La2Pd3Cu (space group Pmm2) | DFT (r2SCAN) | imaginary part of the interband dielectric function at 0.5 eV 39 | imaginary part of the interband dielectric function at 0.75 eV 32 | imaginary part of the interband dielectric function at 1 eV 28 | imaginary part of the interband dielectric function at 1.25 eV 18 | imaginary part of the interband dielectric function at 1.5 eV 14 | imaginary part of the interband dielectric function at 2 eV 17
Rb4TlBr6 (space group P4/mnc) | r²SCAN+rVV10 | imaginary part of the interband dielectric function at 0.5 eV 0.00 | imaginary part of the interband dielectric function at 0.75 eV 0.00 | imaginary part of the interband dielectric function at 1 eV 0.00 | imaginary part of the interband dielectric function at 1.25 eV 0.00 | imaginary part of the interband dielectric function at 1.5 eV 0.49 | imaginary part of the interband dielectric function at 2 eV 0.98
hexagonal CaAgAs (space group No. 189) | DFT (r2SCAN) | imaginary part of the interband dielectric function at 0.5 eV 2.8 | imaginary part of the interband dielectric function at 0.75 eV 2.1 | imaginary part of the interband dielectric function at 1 eV 2.6 | imaginary part of the interband dielectric function at 1.25 eV 3.1 | imaginary part of the interband dielectric function at 1.5 eV 7.2 | imaginary part of the interband dielectric function at 2 eV 6.2
monoclinic Ca5Au4 (space group No. 14) | DFT (r2SCAN) | imaginary part of the interband dielectric function at 3 eV 2.5 | imaginary part of the interband dielectric function at 5 eV 4.9
tetragonal Ba2Pt4InBi3 (space group No. 115) | r²SCAN+rVV10 | imaginary part of the interband dielectric function at 3 eV 9.1 | imaginary part of the interband dielectric function at 5 eV 8.1
Pt2Mo-type MoNi2 | DFT (r2SCAN) | imaginary part of the interband dielectric function at 0.5 eV 44 | imaginary part of the interband dielectric function at 0.75 eV 46 | imaginary part of the interband dielectric function at 1 eV 47 | imaginary part of the interband dielectric function at 1.25 eV 45 | imaginary part of the interband dielectric function at 1.5 eV 41 | imaginary part of the interband dielectric function at 2 eV 35
monoclinic Ca2Pt2Al3 (space group No. 12) | DFT (r2SCAN) | imaginary part of the interband dielectric function at 3 eV 8.2 | imaginary part of the interband dielectric function at 5 eV 6.3
tetragonal Mg4Ni (space group No. 87) | DFT (r2SCAN) | imaginary part of the interband dielectric function at 0.5 eV 101 | imaginary part of the interband dielectric function at 0.75 eV 44 | imaginary part of the interband dielectric function at 1 eV 45 | imaginary part of the interband dielectric function at 1.25 eV 41 | imaginary part of the interband dielectric function at 1.5 eV 27 | imaginary part of the interband dielectric function at 2 eV 32
orthorhombic Nb2Ge (space group No. 62) | DFT (r2SCAN) | imaginary part of the interband dielectric function at 3 eV 17 | imaginary part of the interband dielectric function at 5 eV 10
tetragonal Ti2Pd9Zn (space group No. 123) | DFT (r2SCAN) | imaginary part of the interband dielectric function at 0.5 eV 28 | imaginary part of the interband dielectric function at 0.75 eV 28 | imaginary part of the interband dielectric function at 1 eV 24 | imaginary part of the interband dielectric function at 1.25 eV 36 | imaginary part of the interband dielectric function at 1.5 eV 45 | imaginary part of the interband dielectric function at 2 eV 43
orthorhombic MgHf2N3 (space group No. 62) | DFT (r2SCAN) | imaginary part of the interband dielectric function at 3 eV 1.3 | imaginary part of the interband dielectric function at 5 eV 5.1
ScIrPdZn (space group F-43m) | DFT (r2SCAN) | imaginary part of the interband dielectric function at 3 eV 9.1 | imaginary part of the interband dielectric function at 5 eV 12